DFT results

crystal  symmetry  system  functional  remark  result
CaAg3Ga2  Cmmm, orthorhombic  +1% biaxial strain in the (001) plane  r2SCAN-L  -  density of electronic states g(E) within roughly 0.2 eV on either side of the Fermi level 0.354 states/eV per atom; energy difference ΔE with respect to the unstrained lattice 1.846 meV per atom; avg. in-plane stress (+ = tension) 1.263 GPa
CaPb2SnTe4  P2/m, monoclinic  -  GGA-PBEsol  -  elastic-constant Debye temperature TD 197.3 K
InScO3  Imma, orthorhombic  -  MACE-MPA-0 (machine-learned potential)  -  enthalpy of formation -2.59 eV per atom
lead hafnate (PbHfO3)  C2/m, monoclinic  -  r²SCAN  -  enthalpy of formation -2.73 eV per atom
Ta2NbVN4  Pmm2  -  rVV10  -  calculated band gap 0.00 eV
scandium monoselenide (ScSe)  P63/mmc, hexagonal  on the lattice of ScTe  r²SCAN  -  nearest-neighbor distance averaged over all atoms 2.955 Å; mean distance d_avg of the 6 nearest atoms from the Se site 2.955 Å
ScHBr2  P63/mmc  -  rVV10  -  lowest Γ-point phonon frequency excluding acoustic modes (imaginary reported as negative) 19.56 cm^-1
VReS3Se  P3m1, trigonal  -  HSE06+D3(BJ)  doubtful: a missing or small moment may come from starting with too little spin, or none; without LO-TO splitting  top zone-centre optical mode 487 cm^-1
PbSi7  P3m1  -  GGA-PBEsol  doubtful; metallic, and in good metals electrons carry most of the heat; the lattice part leaves out scattering by electrons, so may be too high  lattice thermal conductivity κL along c at 300 K 2.139 W/(m·K)
In5P4Sb  Imm2, orthorhombic  -2.4% biaxial strain in the (100) plane  GFN1-xTB (tight binding)  -  volume per atom 27.2 A^3/atom
AlGa3Sb2Bi2  Fmm2  -  r²SCAN  -  ρ 6.107 g/cm3; nearest-neighbor distance averaged over all atoms 2.691 Å; unit-cell parameter a 8.829 Å; unit-cell edge length b 8.833 Å; lattice parameter c 12.52 Å; average distance between Ga and its 4 nearest neighbours 2.704 Å
β-TaNO  P21/c  +2% biaxial strain in the (001) plane, other dimensions held  vdW-DF2  -  energy difference ΔE with respect to the unstrained lattice 15.53 meV per atom; avg. in-plane stress (+ = tension) 10.44 GPa
Bi3AsSe6  R3m, rhombohedral  -  optB86b-vdW  -  calculated minimum direct energy gap 0.199 eV
CoRh2Zn  P4/mmm, tetragonal  -  r²SCAN  -  magnetization M 0.92 μB/atom
YPtP2  I-4m2  -  HSE  -  incompressibility 135 GPa
PbCd2SSe2  P-3m1, trigonal  -  r²SCAN  -  conduction-band effective mass 0.21 m₀